Simulation summary

(001) monoclinic scandium hafnium nitride Sc5HfN5 surface [C2/m] / RPA, on RPBE's structures / CO adsorption energy (RPA) -3.38 eV
(001) tetragonal niobium copper silicide NbCuSi2 surface [P4/nmm] / RPA, on RPBE's structures / CO adsorption energy (RPA) -0.61 eV
(0001) hexagonal GePd2 surface [P-62m], sites: 2 / RPA, on RPBE's structures / CO adsorption energy (RPA) -0.81 eV
(201) orthorhombic titanium vanadium carbide Ti3VC4 surface [Cmmm] / RPA, on RPBE's structures / CO adsorption energy (RPA) -0.27 eV
PdIn [Pm-3m], (110) surface / RPA, on RPBE's structures / CO adsorption energy (RPA) -0.17 eV
(001) orthorhombic Ho-Th-Ni compound HoThNi2 surface [Amm2], sites: 2 / RPA, on RPBE's structures / CO adsorption energy (RPA) -1.81 eV
(100) monoclinic Ce-Mg-Ru compound CeMgRu surface [C2/m], sites: 2 / RPA, on RPBE's structures / CO adsorption energy (RPA) -1.01 eV
(120) orthorhombic nickel palladium arsenide Ni2Pd4As3 surface [Amm2] / RPA, on RPBE's structures / CO adsorption energy (RPA) -0.92 eV